At the r2SCAN+rVV10 level, antipolar orthorhombic (Pbca) Hf0.5Zr0.5O2 with Sn on 6.25% of the cation sites (clamped to the polar phase's (111) plane at 0% biaxial strain, in its own lowest orientation, one quasi-random Hf15Zr15Sn2O64 cell) shows an effective coordination number around Sn of 6.9, a mean bond distance of Sn to its bonded neighbours of 2.132 Å, an effective coordination number around Hf of 6.9, a mean bond distance of Hf to its bonded neighbours of 2.138 Å, an effective coordination number around Zr of 6.8 and a mean bond distance of Zr to its bonded neighbours of 2.150 Å.

At the r2SCAN+rVV10 level, polar o-ZrO2 with 6.25% of the cations replaced by Sn (film constrained in plane to the (001) net of the polar phase, biaxially strained by +2%, own lowest-energy orientation, alloy modeled by one Zr30Sn2O64 SQS) shows an effective coordination number around Sn of 5.9, a mean bond distance of Sn to its bonded neighbours of 2.091 Å, an effective coordination number around Zr of 6.5, a mean bond distance of Zr to its bonded neighbours of 2.149 Å, an effective coordination number around O of 3.3 and a mean bond distance of O to its bonded neighbours of 2.146 Å.